- amorphous Ge49S51: r²SCAN+rVV10 (remark: a learned potential made the glass) mass density 3.666 g/cm^3, tensile modulus 38.0 GPa, average atomic coordination 2.95, average bond distance 2.354 Å, energy of formation -0.174 eV/atom
- amorphous Si37Ge29Te34: r²SCAN (remark: a learned potential made the glass) ε_s 19.2
- amorphous Lu50Hf31Zr19 oxide: r²SCAN (remark: a learned potential made the glass) ε_s 18.4
- amorphous 22.7In2O3–34.4SiO2–33.1ZnO–9.8HfO2 (mol%): r²SCAN with HSE06's shift (remark: a learned potential made the glass) computed E_g (Tauc) 3.28 eV, optical constant n at 633 nm 1.881
- amorphous Si95B5 oxynitride with 54% N: r²SCAN with HSE06's shift (remark: a learned potential made the glass) computed E_g (Tauc) 4.90 eV, optical constant n at 633 nm 1.806
- amorphous As40Ga8Se52: r²SCAN with HSE06's shift (remark: a learned potential made the glass) optical constant n at 1550 nm 2.929
- amorphous Zn51Ga19Mg17In13 oxide: r²SCAN (remark: a learned potential made the glass) ε_s 11.6
- amorphous Sb40As21Si9Se30: r²SCAN with HSE06's shift (remark: a learned potential made the glass; this method failed a lab check: Tauc gap, between like materials) computed E_g (Tauc) 0.606 eV
- amorphous Ge11Se81Te8: r²SCAN (remark: a learned potential made the glass) ε_s 9.55
- amorphous 78.8HfO2–21.2Y2O3 (mol%): r²SCAN with HSE06's shift (remark: a learned potential made the glass) computed E_g (Tauc) 5.49 eV, optical constant n at 633 nm 2.036
- amorphous 55In2O3–37.2SiO2–7.8SnO2 (mol%): r²SCAN with HSE06's shift (remark: a learned potential made the glass) optical constant n at 633 nm 1.945
- amorphous La88Sr12 oxide: r²SCAN+rVV10 (remark: a learned potential made the glass) mass density 5.847 g/cm^3, tensile modulus 67.0 GPa, ⟨CN_cation⟩ 5.97, average bond distance 2.439 Å, energy of formation -3.55 eV/atom